## ZrHfO4 (P-1), indium on the hafnium site (In_Hf), ordered phase of the alloy
r2SCAN results
remark: this charge state isn't settled
nearest-neighbour distance dNN of In (neighbour: O), charge +3: 2.07 Å
off-centre displacement of the In atom at charge +3: 0.24 Å

## ferroelectric Ta2Bi2SrO9, indium on the bismuth site (In_Bi)
r2SCAN results
nearest-neighbour distance dNN of In (neighbour: O), charge 0: 2.14 Å
off-centre displacement of the In atom at charge 0: 0.26 Å
nearest-neighbour distance dNN of In (neighbour: O), charge -2: 2.46 Å
off-centre displacement of the In atom at charge -2: 0.31 Å